Calculated properties

| formula | space group | system | theory | surface energy [J/m2] |
|---|---|---|---|---|
| (100)-oriented tetragonal ZrTa2WC4 surface | I-4m2, tetragonal | 8.9 Å film | DFT-PBEsol | 1.65 |